First-principles data

Q: What does DFT-PBEsol give for titanium-site gold (15-fold site) in Ti<sub>5</sub>Ge<sub>3</sub> in P6<sub>3</sub>/mcm, No. 193 (1 out of 20)?
A: The ΔE<sub>sub</sub> is 1.3 eV.

Task: estimate the DFT-r2SCAN result for tin-site antimony (site 2 of 3) in Sn<sub>3</sub>Ge<sub>4</sub>Si<sub>3</sub> in Imm2, No. 44 (1 out of 9).
Answer: ΔE<sub>sub</sub> 0.8 eV

Task: estimate the DFT-r2SCAN result for nickel-site titanium in nickel aluminum oxide in I4<sub>1</sub>/amd, No. 141 (1 out of 4) (remark: doubtful: it includes the strain energy of another functional's geometry).
Answer: ΔE<sub>sub</sub> -4.5 eV

Q: What does DFT-r2SCAN give for vanadium-site zirconium in Co<sub>5</sub>V<sub>4</sub>Sb<sub>5</sub> in I-4, No. 82 (1 out of 8)?
A: The ΔE<sub>sub</sub> is -0.4 eV.

Task: estimate the r²SCAN+rVV10 result for rhenium-site ruthenium in ReSTe in I-4m2, No. 119 (1 out of 8).
Answer: ΔE<sub>sub</sub> 0.6 eV

Task: estimate the DFT-PBEsol result for Au substituting for Zn in Hf2PdZnGe2 in Pmc21 (1 in 4).
Answer: ΔE<sub>sub</sub> -0.3 eV

Task: estimate the rev-vdW-DF2 result for scandium-site hafnium (3-fold site) in Sc<sub>3</sub>P in Pnma, No. 62 (1 out of 24) (remark: doubtful: it includes the strain energy of another functional's geometry).
Answer: ΔE<sub>sub</sub> 0.1 eV

Q: What does DFT-r2SCAN give for barium-site calcium (site 2 of 2) in NbBiBa<sub>2</sub>O<sub>6</sub> in C2/c, No. 15 (1 out of 8) (remark: doubtful: it includes the strain energy of another functional's geometry)?
A: The ΔE<sub>sub</sub> is 0.3 eV.